{"compound": "α-cristobalite SiO2(101) surface with 4.9 single silanols/nm²", "system": "etch step (*O)3Si(OCH3) + HF(g) → (*O)3SiF + CH3OH(g) (HF replacing OCH3), lateral cell size: 1.63 nm²", "method": "transition-state theory on HSE06-D3(BJ)//r2SCAN+rVV10", "remark": "r2SCAN+rVV10 missed its lab check on barriers", "log₁₀ of the barrier-crossing rate (s⁻¹ per free site) from the gas phase at 250 °C and 1 Torr": -3.9, "log₁₀ of the barrier-crossing rate (s⁻¹ per free site) from the gas phase at 600 °C and 1 Torr": -1.5, "log10 of the rate constant in s⁻¹ for passage from the adsorbed state through the TS at 25 °C": -9.1, "log10 of the rate constant in s⁻¹ for passage from the adsorbed state through the TS at 250 °C": 0.1, "log10 of the rate constant in s⁻¹ for passage from the adsorbed state through the TS at 600 °C": 5.0}
{"compound": "clean Si(001)-(2×1) surface, εxx = εyy = −3.0%", "system": "reaction AsH3(g) → AsH2* + H* (dissociative adsorption) at the two atoms of one dimer (bare Si and bare Si), 2.22 nm² simulation cell", "method": "transition-state theory on RPBE//r2SCAN+rVV10", "remark": "r2SCAN+rVV10 missed its lab check on barriers", "log10 r (r in s⁻¹ per free site), from the gas phase at 1 Torr and 400 °C": 0.7, "log10 r (r in s⁻¹ per free site), from the gas phase at 1 Torr and 600 °C": 1.1, "log10 r (r in s⁻¹ per free site), from the gas phase at 1 Torr and 800 °C": 1.4, "log10 r (r in s⁻¹ per free site), from the gas phase at 1 Torr and 1000 °C": 1.7, "common logarithm of the rate constant in s⁻¹ for the adsorbed reactant to cross the barrier at 400 °C": 8.8, "common logarithm of the rate constant in s⁻¹ for the adsorbed reactant to cross the barrier at 600 °C": 9.7}